Bi2NiO5 (#2) / r2SCAN+U+rVV10 / energy of formation: -1.2 eV per atom
Co3Si5 (#166) / r2SCAN / energy of formation: -0.4 eV per atom
diopside-type CaMgGe2O6 / r2SCAN / energy of formation: -2.5 eV per atom
V3Mn4Ga (#146) / r2SCAN / energy of formation: -0.2 eV per atom